Pb2TiTaO6 (Fm-3m), under 4 GPa pressure | PBE | density of states within about 0.2 eV of the Fermi energy: 0.297 states/eV per atom
PtSTe (P3m1), under 1 GPa pressure | r2SCAN+D3(BJ) | density of states within about 0.2 eV of the Fermi energy: 0.223 states/eV per atom | avg. Fermi velocity v_F: 4.655 10⁵ m/s
TaSnSi (P3212), on the lattice of TaGeSi | r2SCAN | density of states within about 0.2 eV of the Fermi energy: 0.347 states/eV per atom
FePtPdNi (Pmmm) | r2SCAN | density of states within about 0.2 eV of the Fermi energy: 0.629 states/eV per atom | avg. Fermi velocity v_F: 3.706 10⁵ m/s | degree of spin polarisation around E_F: -58.93 % | maximum site-projected spin moment: 3.453 μB
TaSi4C5 (R3m) | GFN1-xTB (tight binding) | density of states within about 0.2 eV of the Fermi energy: 0.321 states/eV per atom
Ni3Cu3Sn2 (Pmm2), +1% biaxial strain in (001), no Poisson relaxation | PBEsol | density of states within about 0.2 eV of the Fermi energy: 0.560 states/eV per atom | strain energy: 3.116 meV/atom | mean in-plane stress σ_∥ (positive = tensile): 3.614 GPa
HfW (Cmmm) | r2SCAN | density of states within about 0.2 eV of the Fermi energy: 1.124 states/eV per atom | avg. Fermi velocity v_F: 5.154 10⁵ m/s
HfTiN (Cmmm), ε_[010] = +1.2%, uniaxial | r2SCAN+SOC | density of states within about 0.2 eV of the Fermi energy: 0.420 states/eV per atom
Co2AgCu2 (R-3m) | r2SCAN | density of states within about 0.2 eV of the Fermi energy: 0.508 states/eV per atom | degree of spin polarisation around E_F: -47.00 % | maximum site-projected spin moment: 1.900 μB
CrMoN2 (P3m1) | PBE | density of states within about 0.2 eV of the Fermi energy: 0.581 states/eV per atom | degree of spin polarisation around E_F: 39.40 % | maximum site-projected spin moment: 2.003 μB
W3Mo2 (C2/m), +1.6% biaxial strain in the (001) plane, other dimensions held | PBEsol | density of states within about 0.2 eV of the Fermi energy: 0.534 states/eV per atom | strain energy: 16.68 meV/atom | mean in-plane stress σ_∥ (positive = tensile): 10.52 GPa
La2In (P6_3/mmc), +3% biaxial strain in (0001), no Poisson relaxation | PBE | density of states within about 0.2 eV of the Fermi energy: 1.689 states/eV per atom